Calculated properties

We ran PET-OMAD-S (machine-learned potential) on orthorhombic IrRu5 [Cmmm] and found that its mean atomic volume is 13 Å^3/atom.
We ran r²SCAN+D3(BJ) on hexagonal CaMgGe [P-62m] (+0.8% [0001] uniaxial strain) and found that its mean atomic volume is 23 Å^3/atom.